## Ta(110) on TiAl-ended Ti3AlC(111) (antiperovskite structure)
r2SCAN+rVV10 results
work of separation: 4.79 J/m²
work of adhesion (at most twice the metal's surface energy): 4.79 J/m²
contact angle: 47.5 degrees
spacing: 2.30 Å

## orthorhombic K$_{2}$Se$_{3}$ (110)/hexagonal Li$_{3}$P (10-10) junction
r2SCAN+rVV10 results
work of separation: 0.672 J/m²
shortest distance across: 2.35 Å
interface dipole: 1.29 eV

## a-Si$_{0.6}$Zn$_{0.4}$O$_{1.6}$ in contact with 4H-SiC
r2SCAN with hybrid band edges results
remark: a learned potential made the glass; this method failed a lab check: barrier for electrons
electron barrier: 1.01 eV

## MoTe$_{2}$/Mo$_{x}$W$_{1-x}$Se$_{2}$ (x = 0.25) vdW heterojunction
r2SCAN+rVV10 with HSE06 band edges results
remark: this method failed a lab check: barrier for holes
hole barrier from the lower sheet into the upper: -0.246 eV

## RhSi/Si (111) metal-semiconductor junction
r2SCAN results
interface energy: 0.982 J/m²

## hexagonal MoP (0001)/hexagonal Ru (0001) junction, coincidence cell 4
r2SCAN+rVV10 results
work of separation: 5.67 J/m²
shortest distance across: 2.47 Å
contact potential: -0.867 eV

## P63/m Si3N4(10-10) on Pnma K2SO4(001)
r2SCAN+rVV10 with HSE06 band edges results
valence offset (film less substrate): 3.12 eV
conduction offset (film less substrate): 1.33 eV

## cubic Cu (100) on orthorhombic BiVO$_{4}$ (010)
r2SCAN+rVV10 with HSE06 band edges results
remark: this method failed a lab check: a barrier's change between two metals on one substrate
electron barrier: 0.373 eV
hole barrier: 3.18 eV

## orthorhombic GeS (100)/tetragonal AgGaSe$_{2}$ (110) junction
r2SCAN+rVV10 results
work of separation: 0.287 J/m²
shortest distance across: 2.69 Å
interface dipole: -0.292 eV

## rhombohedral RbTmO$_{2}$ (0001)/cubic PtP$_{2}$ (100) junction
r2SCAN+rVV10 results
work of separation: 0.537 J/m²
shortest distance across: 3.57 Å
interface dipole: -3.98 eV

## Sc$_{5}$Si$_{3}$ in P6$_{3}$/mcm
r2SCAN results
bulk modulus: 92 GPa

## TiO$_{2}$ (100) (P4$_{2}$/mnm) with a tetragonal HfSiO$_{4}$ (110) overlayer, coincidence cell 2
r2SCAN+rVV10 with HSE06 band edges results
valence offset (film less substrate): -0.808 eV
conduction offset (film less substrate): 3.11 eV